Calculated properties

Formula, Space group, Functional, net magnetic moment μ [Bohr magnetons per atom]
RbNaRhF6 (rubidium sodium rhodium fluoride), No. 149, vdW-DF2, 0.1